Calculated properties

diamond (carbon), point defect Cl_C by r2SCAN with HSE06 band edges -> zero-phonon line energy E_ZPL for capture of an electron by the defect with charge +1 2.67 eV, Franck–Condon relaxation energy on electron trapping by the +1 charge state 0.60 eV, mean phonon energy ħω for electron capture at q = +1 80 meV, lower-bound estimate of the Huang–Rhys parameter S for electron trapping in charge state +1 7.5, classical electron capture barrier for charge state +1 1.78 eV, luminescence band width at 300 K for capture of an electron by the defect with charge +1 0.54 eV
elemental silicon (Si), V_Si-Te_Si associate, charge -1, spin 1/2, about Cs symmetry, nucleus: Si with 4 Si at 2.36 to 2.41 Å, 2.41 Å from the atom with the most spin, mean of 2 alike by r2SCAN on HSE06 geometries (remark: the isotropic part lacks core polarization) -> isotropic hyperfine interaction with the ²⁹Si nucleus -41.7 MHz, anisotropic part b of the silicon-29 hyperfine interaction (where A∥ = a + 2b) -5.38 MHz